Computed values

Mg2Ge2PBi3 (C2, monoclinic) / r2SCAN meta-GGA / volume per atom 30.7 Å^3/atom